{"formula": "amorphous Al2O3 with 7.2 OH per nm²", "case": "reaction OH* + Hthd → thd* + H2O (Hthd = 2,2,6,6-tetramethyl-3,5-heptanedione (enol)), 2.22 nm² cell", "xc": "r2SCAN+rVV10", "remark": "one patch of a glass that a learned potential made; the slab has a lower form", "length of the new Al-O bond in the product [Å]": 1.77}
{"formula": "In-Ga-Zn oxide (amorphous, 2:2:1 metal atomic ratio)", "case": "O atom (bonded to 2 In and 1 Ga; 2.75 Å from the defect) at interstitial H (charge -1; as H on metal; nearest metals In at 1.9 Å, In at 1.9 Å, Zn at 3.0 Å, Ga at 3.3 Å and In at 3.4 Å)", "xc": "LAK on r2SCAN geometries", "remark": "such values missed their lab check; a learned potential made the glass; usually not the lowest form at this charge", "C_Q (e²qQ/h) of ¹⁷O [MHz]": 4.46}
{"formula": "indium gallium oxide (amorphous, 1 In per 1 Ga)", "case": "O vacancy (charge +1; the missing O was bonded to 1 In and 2 Ga; nearest metals Ga at 1.7 Å, Ga at 1.7 Å, In at 2.6 Å, In at 3.6 Å and In at 3.9 Å)", "xc": "DFT (r2SCAN)", "remark": "not checked against measurements; a learned potential made the glass; this form is never the stable one in HSE06", "rms EPR linewidth ΔB_rms (whole pattern, In, Ga and H hyperfine structure) [mT]": 60.6, "standard deviation of the complete electron paramagnetic resonance line shape from hyperfine coupling to all indium, gallium and hydrogen nuclei but the single largest contributor [mT]": 29.2, "participation ratio P of the spin distribution (~180-atom cell, whole cell = 1)": 0.043}
{"formula": "α-cristobalite SiO2(101) with 4.9 Si-CH3 per nm²", "case": "band of the umbrella of CH3 bonded to Si (mixed with the Si-C stretch of CH3 bonded to Si; 8 modes per cell), lateral cell size 1.6 nm²", "xc": "rev-vdW-DF2", "remark": "such values missed their lab check in r2SCAN+rVV10", "mean harmonic wavenumber weighted by IR intensity [cm-1]": 1251}
{"formula": "dissociative attachment of a free electron to In(O)H (gas phase, products InH⁻ and O)", "xc": "CCSD(T)//ωB97X-D3(BJ)", "remark": "not checked against measurements", "thermodynamic threshold energy at 0 K [eV]": 3.12}
{"formula": "dissociative attachment of a free electron to ZrCl₄(C₂H₄) (gas phase, products ZrCl₃(C₂H₄)⁻ and Cl)", "xc": "r2SCAN-D4//ωB97X-D3(BJ)", "remark": "not checked against measurements", "thermodynamic threshold energy at 0 K [eV]": 1.59}
{"formula": "MoCl₅* → MoCl₄* + Cl* on Mo(110) already carrying 5.3 × 10¹⁴ NH/cm²", "case": "simulation cell of 1.12 nm² in the surface plane", "xc": "RPBE//rev-vdW-DF2", "remark": "the layer rearranges into a higher form than its reference, and a lower one may exist; the clean surface's value is doubtful; further bonds break past the saddle", "change in apparent activation energy relative to the clean surface, both measured from the gas phase [eV]": 0.61}
{"formula": "amorphous SiO₂ with an amorphous HfO₂ overlayer", "case": "interstitial H (charge -1; 0.5 Å into the amorphous SiO2 from the interface; nearest its centre are H at 0.0 Å, Hf at 1.8 Å and O at 2.5 Å) in a stack", "xc": "PBEsol on HSE06 geometries", "remark": "atoms' shifts narrowly missed their lab check; one small model of the interface; includes a wider rearrangement of the stack", "initial-state contribution to the defect-induced Hf 4f binding-energy shift of an atom 1.8 Å from the defect's center [eV]": -0.32, "initial-state contribution to the defect-induced O 1s binding-energy shift of an atom 2.5 Å from the defect's center [eV]": -0.40, "initial-state O 1s BE shift due to the defect for the atom with the lower of 2 distinct values 2.6 Å from its center [eV]": -0.10, "defect-induced ΔEB(O 1s) (initial state, one atom 2.6 Å from the defect center, higher of 2 distinct values there) [eV]": 0.61, "initial-state contribution to the defect-induced O 1s binding-energy shift of an atom 2.7 Å from the defect's center [eV]": -0.27, "initial-state contribution to the defect-induced O 1s binding-energy shift of an atom 2.9 Å from the defect's center [eV]": 0.43}
{"formula": "In-Ga-Zn oxide (amorphous, 2:1:3 metal atomic ratio)", "case": "O atom (bonded to 1 In, 1 Ga and 2 Zn at 1.88 to 2.21 Å), quenched sample no. 1, free of defects", "xc": "HSE06 on r2SCAN geometries", "remark": "such values missed their lab check; a learned potential made the glass", "C_Q (e²qQ/h) of ¹⁷O [MHz]": 2.66}
{"formula": "the gas-phase reaction Sc(Me-amd)Cp2 → Sc(CH3)Cp2 + CH3NCNCH3", "case": "Me-amd: N,N'-dimethylacetamidinate", "xc": "r2SCAN+rVV10//PBE0-D3(BJ)", "remark": "the same calculation in ωB97M-V missed its lab check on main-group barriers; the saddle lies below the separated products; a bond opens before this saddle, over an unknown barrier", "ΔH‡ at 298 K for one step [kJ/mol]": 227.9}
{"formula": "OH-terminated bixbyite Y₂O₃(111) with a bridging OH density of 3.1 nm⁻²", "case": "C atom (in C6H6N; bonded to H and 2 C, and to Y of the surface; one of 2 alike) of the adsorbed product of the step OH* + aniline → NHPh* + H2O, surface coverage 0.52 nm⁻²", "xc": "HSE06 ΔSCF on r2SCAN+rVV10 geometries", "remark": "its lab check passed, but had no case like this; the product may have lower forms", "C 1s binding energy (referenced to the vacuum level of the adsorbate-free surface, calibrated to one measured line) [eV]": 288.37}
{"formula": "Y–Gd co-doped polar o-phase HfO₂ (Pca2_1) with Y on 3.12% and Gd on 3.12% of cation sites, compensated by vacancies on 1.56% of O sites", "case": "σ = 0, Hf₃₀YGdO₆₃ SQS (one configuration), monodomain, direction 1 = longest axis, direction 3 = +P defined from the fluorite structure", "xc": "hybrid DFT (HSE06)", "remark": "not checked against measurements", "e33 [C/m²]": -1.26, "e31 [C/m²]": -1.67, "e32 [C/m²]": -1.38, "e15 [C/m²]": -0.28, "e24 [C/m²]": 0.50}
{"formula": "polar orthorhombic (Pca21) Hf₀.₅Zr₀.₅O₂ with Gd on 6.25% of the cation sites and compensating vacancies on 1.56% of the O sites", "case": "(001) film, -1% biaxial strain, Hf₁₅Zr₁₅Gd₂O₆₃ SQS cell, homogeneous polarization switching via the tetragonal phase", "xc": "r2SCAN+rVV10", "remark": "this method missed its lab check; real films switch at far lower fields", "intrinsic switching field from the maximum slope of the energy path, forward [MV/cm]": 10.7, "intrinsic coercive field for backward switching, from the steepest slope of the energy path [MV/cm]": 6.7}
{"formula": "cluster of 5 Fe atoms on the bare monoclinic HfO₂(1̄11) surface", "case": "no chemical reaction with the support", "xc": "DFT-PBEsol", "remark": "the same calculation in r2SCAN+rVV10 missed its lab check; the flat form isn't level", "energy of the heaped or upright form less the flat-lying form [eV]": -0.60}
{"formula": "fivefold-coordinated site on GaF₃(011̄2)", "case": "reaction Ga* + 3 F* + 2 HI(g) → Ga vacancy + GaFI2(g) + 2 HF(g) at a top Ga atom (originally bonded to 5 F), lateral cell area of 2.01 nm²", "xc": "RPBE//r2SCAN+rVV10", "remark": "r2SCAN+rVV10 missed its lab check on which materials etch", "overall reaction energy, normalised to the number of atoms removed [eV]": 1.09}
{"formula": "gas-phase dissociation Si(NMe2) → Si + NMe2", "xc": "B2GP-PLYP-D3(BJ)//ωB97X-D3(BJ)", "remark": "not checked against measurements", "bond dissociation energy (BDE) at 0 K [eV]": 3.94}
{"formula": "reaction TiI4* + SiH3* → TiI3* + SiH3I* on Si-terminated C49-TiSi2(021) (axes a < c < b)", "xc": "RPBE//rev-vdW-DF2", "remark": "the surface itself rearranges; further bonds break past the saddle", "Ea relative to separately adsorbed reactants [eV]": 1.47}
{"formula": "the gas-phase dissociation RhCp(PMe3)⁺ → RhCp + PMe3⁺", "xc": "ωB97M-V//ωB97X-D3(BJ)", "remark": "not checked against measurements", "dissociation energy D_0 [eV]": 3.94}
{"formula": "the gas-phase reaction RuOF3 → RuOF2 + F", "xc": "r2SCAN+rVV10//PBE0-D3(BJ)", "remark": "not checked against measurements; a ground state's spin is unsure", "ΔH_298K of reaction [kJ/mol]": 341.2}
{"formula": "W(CO)6 adsorbed on a free monolayer of h-BN", "case": "coverage 0.74 per nm², intact", "xc": "ωB97M-V//r2SCAN+rVV10", "remark": "not checked against measurements", "adsorption energy (negative if bound) [eV]": -0.44}
{"formula": "isolated neutral Os–Pb atom pair", "case": "lowest state found, referenced to the free atoms", "xc": "scalar-relativistic r2SCAN", "remark": "not checked against measurements", "interaction potential at an internuclear distance of 1 Å [eV]": 363.3, "interaction potential at an internuclear distance of 1.1 Å [eV]": 232.5}
{"formula": "F-terminated bixbyite In₂O₃(111) (3.4 F nm⁻²)", "case": "reaction In* + 3 F* + 3 Sn(acac)2(g) → In vacancy + In(acac)3(g) + 3 SnF(acac)(g) at a top In atom (originally bonded to 3 O and 3 F), lateral cell area of 1.78 nm²", "xc": "ωB97M-V//r2SCAN+rVV10", "remark": "r2SCAN+rVV10 missed its lab check on which materials etch", "overall reaction energy, normalised to the number of atoms removed [eV]": 4.43}
{"formula": "charge-compensated Al-doped tetragonal HfO₂ (P42/nmc) with Al on 6.25% of cation sites and vacancies on 1.56% of O sites", "case": "epitaxially strained to the (001) plane of the polar phase at 0% biaxial strain, in its own lowest-energy orientation, single Hf₃₀Al₂O₆₃ SQS", "xc": "HSE06 on r2SCAN+rVV10 geometries", "remark": "not checked against measurements; the tetragonal cell is distorted, and is tetragonal only on average", "calculated band gap (counting any defect levels) [eV]": 5.88}
{"formula": "zirconium mononitride (ZrN)", "sg": "#225", "case": "suspended (111)-oriented film, 0.4 nm in thickness,, atomic layers: 3, termination: Zr on both faces", "xc": "DFT (r2SCAN)", "remark": "magnetic here, unlike the bulk, perhaps spuriously", "DOS at EF [states/(eV atom)]": 0.594}